Crystal  Symmetry  Case  Theory  Result  lab value
simple cubic P  -  -  v2-sregTM  optical reflectance for 589 nm light 81.49 %; RI at 589 nm 1.239; Im(ñ) at 589 nm 4.666; RI at 193 nm 2.010; Im(ñ) at 193 nm 3.247  P (cubic): refractive index 2.12 (at 589 nm)
Sc4PSeS2  P2/m  -1% biaxial strain in the (100) plane  DFT-PBEsol  calculated band gap E_g 0.00 eV  -